Simulation summary

DFT (r2SCAN) run on Ba8Ta7O24 (space group No. 164) finished: density = 8.29 g/cm^3, energy above the convex hull of competing phases = 13 meV per atom, cohesive energy = 6.85 eV/atom, Fermi-level density of states = 0.11 per eV per atom
DFT (r2SCAN) run on B2 ScMg finished: density = 2.47 g/cm^3, energy above the convex hull of competing phases = -4 meV per atom, cohesive energy = 2.91 eV/atom, Fermi-level density of states = 1.15 per eV per atom